Simulation summary

Calculations on the Σ49 (9-14)[11-2] symmetric tilt grain boundary in bcc Ta with PBEsol + Landauer transport (remark: the same calculation in r2SCAN missed its lab check; may include another fault beside the boundary; may depend on the cell's size) yield a specific resistance of 1.43 fΩ m², a mean electron reflection probability of 71.9 % and a Landauer conductance per area of 0.5035 ×10¹⁵ S/m².